Compound & Space group & System & Functional & Remark & Result & experiment \\
\hline
Rb$_3$TcO$_4$ & I-42m & +2% uniaxial strain parallel to [100] & mBJ & doubtful & m$_h$* (harmonic average over directions) 8.751 mₑ & - \\
Ca$_2$MgAsN & P4/mmm & - & HSE06 & - & bulk modulus B 73 GPa & - \\
GaB$_2$As$_2$Sb & Imm2 & ε$_{biax}$ = +0.5% in the (100) plane & GGA-PBEsol & - & volume per atom 17.7 A^3/atom & - \\
ordered In$_{0.625}$Ga$_{0.375}$Te & Pm & ε$_{biax}$ = +1.5% in the (001) plane & GGA-PBEsol & - & half-trace of the in-plane stress tensor (compression negative) 1.314 GPa & - \\
Ni7AlGe2 & I4/mmm & - & PET-OMat-S (machine-learned potential) & - & softest optical mode frequency at q = 0 (negative if unstable) 108.9 cm-1 & - \\
Pb$_3$ZnS$_4$ & Pmn2$_1$ & - & r²SCAN & - & m$_h$* (harmonic average over directions) 0.518 mₑ & - \\
SiGeS4 & I-4 & -1% biaxial strain in the (100) plane & SevenNet-l3i5 (machine-learned potential) & - & total energy per atom referenced to zero strain 0.856 meV atom⁻¹; half-trace of the in-plane stress tensor (compression negative) -0.560 GPa & - \\
tetragonal BaTiO$_3$ & - & +1.2% uniaxial strain parallel to [110] & HSE06 & - & calculated VBM–CBM gap 3.12 eV & BaTiO3 (P4mm): band gap = 3.2 eV (undoped) \\
YAlO$_2$S & P4mm & ε$_{biax}$ = -2.4% in the (001) plane & HSE06 & - & onset of the high-absorption region (α ≥ 10/μm) 5.514 eV; reflectance (589 nm) 12.18 %; index of refraction n for 589 nm light 2.072; optical constant k at λ = 589 nm 0.000; index of refraction n for 193 nm light 2.800; optical constant k at λ = 193 nm 0.415 & - \\
ordered TiW$_{0.5}$Mo$_{0.5}$Co$_4$ & P3m1 & - & GGA-PBEsol & - & density of electronic states g(E) within roughly 0.4 eV on either side of the Fermi level 1.428 states/eV per atom; spin polarisation of the electronic states near the Fermi level -12.16 %; Voigt–Reuss–Hill shear modulus 112.7 GPa; isotropic Young's modulus in the Voigt–Reuss–Hill (VRH) scheme 292.9 GPa; elastic modulus C$_{11}$ 423.2 GPa; elastic modulus C$_{12}$ 156.9 GPa & - \\
WCo$_2$Zn & P4/mmm & - & GGA-PBEsol & - & density of electronic states g(E) within roughly 0.2 eV on either side of the Fermi level 0.702 states/eV per atom; Fermi velocity averaged over the Fermi surface 4.102 10⁵ m/s; Voigt–Reuss–Hill shear modulus 111.9 GPa; isotropic Young's modulus in the Voigt–Reuss–Hill (VRH) scheme 289.6 GPa; elastic modulus C$_{11}$ 405.3 GPa; elastic modulus C$_{12}$ 139.1 GPa & - \\
Hf3Pb & Cmcm & on the lattice of Hf3Sn & BEEF-vdW & - & density of electronic states g(E) within roughly 0.2 eV on either side of the Fermi level 0.805 states/eV per atom & - \\